5-cation-layer brookite TiO2(111) slab in vacuum, pristine surface, indexed using lattice parameters 9.2, 5.4 and 5.1 Å
functional: LDA on r²SCAN+rVV10 geometries
remark: not checked against measurements; these methods wrongly put other TiO2 phases below rutile
energy relative to bulk rutile (P42/mnm): 226.2 meV per cation
energy of the parent bulk crystal relative to bulk rutile (P42/mnm): -31.7 meV per cation